Calculated properties

When a neutral W vacancy in HfWZn4 [F-43m] (24-atom cell, from the pure elements) is calculated with DFT-LDA (remark: doubtful: it includes the strain energy of another functional's geometry), the ΔEf is 1.3 eV. We ran HSE on a (110)-oriented surface of Co2AlSi [P4/mmm, no. 123] (t_film = 7.6 Å) and found that its vacuum work function is 5.1 eV. When Ba2In [Pnma] is calculated with SOGGA (remark: doubtful: it includes the strain energy of another functional's geometry), the heat of formation is -0.3 eV atom⁻¹. We ran HSE on Se_S (site 1 of 2) in Sc4S3 [Cmmm, no. 65] (1-in-12 replacement) (remark: doubtful: it includes the strain energy of another functional's geometry) and found that its substitution energy E_sub is 0.7 eV. We ran WC on Ag_Pt (next to 4 Al and 8 Pt) in ScPt6Al [P4/mmm, no. 123] (1-in-24 replacement) (remark: doubtful: it includes the strain energy of another functional's geometry) and found that its substitution energy E_sub is 0.7 eV. We ran v2-sregTM on the (010) surface of ScZr5N6 [C2/m] (14.5 Å film) and found that its vacuum work function is 2.8 eV. When LaNi4Si [Cmmm, no. 65] is calculated with HSE12, the DOS near EF (about ±0.4 eV) is 0.376 states/eV per atom. We ran PET-MAD-S 1.6 (machine-learned potential) on a (010)-oriented surface of Ba2Pt2In [C2/c, no. 15] (t_film = 12.4 Å) and found that its specific surface energy is 0.8 J/m2. We ran DFT-LDA on Mg_Y (q = 0) (site 1 of 2) in MgY8S4 [C2/m, no. 12] (26-site supercell, all Δμ = 0 relative to the elemental phases) (remark: doubtful: it includes the strain energy of another functional's geometry) and found that its ΔEf is 1.6 eV. We ran MS0 on a sheet of Mo5S3Se7 [Cm] (2 layers) (remark: doubtful) and found that its VBM depth below vacuum is 5.5 eV. We ran optPBE-vdW on a (11-20)-oriented surface of PtNi2Cu3 [P3m1, no. 156] (t_film = 7.8 Å) and found that its vacuum work function is 4.9 eV. When a (110)-oriented surface of Pb6S5 [C2/m, no. 12] (t_film = 5.9 Å) is calculated with GGA-PBEsol, the specific surface energy is 0.3 J/m2.